C10H12INO6S (space group P1) | r2SCAN+rVV10 | average partial charge on carbon by Bader partitioning: 0.19 e | average partial charge on hydrogen by Bader partitioning: 0.12 e | average partial charge on oxygen by Bader partitioning: -1.23 e | average partial charge on nitrogen by Bader partitioning: -1.43 e | average partial charge on sulfur by Bader partitioning: 3.23 e | average partial charge on iodine by Bader partitioning: 2.30 e
hexagonal MnRb3H8 (space group P6_3mc, #186) | r2SCAN | average partial charge on rubidium by Bader partitioning: 0.81 e | average partial charge on manganese by Bader partitioning: 1.06 e | average partial charge on hydrogen by Bader partitioning: -0.44 e
orthorhombic HfScMgS4 (space group Imma, #74) | r2SCAN | average partial charge on magnesium by Bader partitioning: 1.67 e | average partial charge on scandium by Bader partitioning: 1.83 e | average partial charge on hafnium by Bader partitioning: 2.11 e | average partial charge on sulfur by Bader partitioning: -1.40 e
monoclinic Ga8InAg3Se14 (space group Cm, #8) | r2SCAN+rVV10 | average partial charge on silver by Bader partitioning: 0.31 e | average partial charge on indium by Bader partitioning: 0.71 e | average partial charge on gallium by Bader partitioning: 1.07 e | average partial charge on selenium by Bader partitioning: -0.73 e